r²SCAN+rVV10 run on GdSCl (space group P2_1/c) finished: shortest Gd–S bond length = 2.74 angstrom, shortest Gd–Cl bond length = 2.81 angstrom
r²SCAN run on Ba2NiZn2 (space group R-3m) finished: shortest Ni–Zn bond length = 2.49 angstrom, shortest Ba–Zn bond length = 3.25 angstrom
r²SCAN+rVV10 run on C28H32ClCuN8S4 (space group I-4) finished: shortest N–H bond length = 1.01 angstrom, shortest H–C bond length = 1.08 angstrom, shortest N–C bond length = 1.33 angstrom, C–C nearest-neighbor distance = 1.39 angstrom, shortest C–S bond length = 1.72 angstrom, shortest H–Cl bond length = 2.11 angstrom
r²SCAN+rVV10 run on KLiCeS3 (space group P2_1/m) finished: shortest Li–S bond length = 2.40 angstrom, shortest Ce–S bond length = 2.63 angstrom, shortest K–S bond length = 3.28 angstrom
r²SCAN+rVV10 run on Cs2Li2TiSe4 (space group C222) finished: shortest Ti–Se bond length = 2.39 angstrom, shortest Li–Se bond length = 2.57 angstrom, shortest Cs–Se bond length = 3.67 angstrom
r²SCAN+rVV10 run on La5SbS4 (space group Immm) finished: shortest La–S bond length = 2.92 angstrom, shortest La–Sb bond length = 3.02 angstrom
r²SCAN run on NbRhIn (space group P63/mmc) finished: shortest Rh–In bond length = 2.69 angstrom, Nb–Nb nearest-neighbor distance = 2.71 angstrom
r²SCAN run on BaAu6Ga2Ge2 (space group P-1) finished: shortest Au–Ga bond length = 2.54 angstrom, shortest Au–Ge bond length = 2.59 angstrom, shortest Ba–Au bond length = 3.49 angstrom
r²SCAN run on BaLa5Ag6 (space group Cmmm) finished: shortest La–Ag bond length = 3.22 angstrom, shortest Ba–Ag bond length = 3.44 angstrom
r²SCAN run on Y2Si (space group Pnma) finished: shortest Y–Si bond length = 2.90 angstrom
r²SCAN run on NiPd5 (space group P-62m) finished: Pd–Pd nearest-neighbor distance = 2.70 angstrom, shortest Ni–Pd bond length = 2.72 angstrom
r²SCAN run on CaLaCuGe (space group F-43m) finished: shortest Ca–Cu bond length = 3.16 angstrom, shortest Ca–Ge bond length = 3.16 angstrom, shortest La–Cu bond length = 3.16 angstrom